Calculated properties

Task: estimate the DFT (PBEsol) result for a neutral Al vacancy (site 1 of 4) in TiTaAl4 (space group Imma) (24-atom cell).
Answer: N(E) within ~0.4 eV of E_F 0.505 states/eV per atom

Task: estimate the SCAN result for a (10-10) film of CV2 (about 10 Å thick, with W for the outermost V).
Answer: N(E) within ~0.2 eV of E_F 0.534 states/eV per atom

Task: estimate the DFT (PBEsol) result for the (110) surface of CuIn4 (space group Ccce) (8.2 Å film).
Answer: mean distance to the closest neighbouring atom 2.581 angstrom, extent of the slab's atomic coordinates along the surface normal 6.469 angstrom and smallest interatomic separation 2.561 angstrom

Q: What does PBE+D3(BJ) give for a nanosheet of BiSbSeTe2 (space group #160) (3 layers)?
A: The calculated band gap is 0.20 eV.

Q: What does DFT (PBE) give for a neutral As interstitial in CuPt-ordered GaAlAs2 (28-atom cell) (remark: doubtful: the moment doesn't fit the electron count, so bands are partly filled on this k-mesh)?
A: The net μ_spin per cell is 0.895 μ_B and the largest local magnetic moment (spin contribution) is 0.111 μ_B.

Q: What does DFT (LDA) give for a (10-10)-oriented α-beryllium oxide surface (9.3 Å film) (remark: doubtful: it includes the strain energy of another functional's geometry)?
A: The surface energy is 2.08 J/m².

Q: What does DFT (PBEsol) give for a film, in (010) orientation, of lead telluride (about 8 Å thick)?
A: The lattice parameter along the a axis is 4.460 angstrom, the lattice constant b is 7.834 angstrom, the mean distance to the closest neighbouring atom is 3.057 angstrom and the z_max − z_min of the atomic positions is 6.418 angstrom.

Task: estimate the PBE+D3(BJ) result for neutral interstitial H in TiPtSSe3 (space group #156) (24-atom cell) (remark: doubtful).
Answer: N(E) within ~0.4 eV of E_F 0.350 states/eV per atom